We ran r²SCAN+D3(BJ) on C₃₀H₁₈ (space group C2/c) (P = 4 GPa) and found that its hole effective mass (harmonic mean over directions) is 1.064 m_0.
We ran r2SCAN meta-GGA on MnGe₂SeTe₂ (space group I4/mmm) (remark: not the ground state) and found that its E_form is -0.23 eV per atom.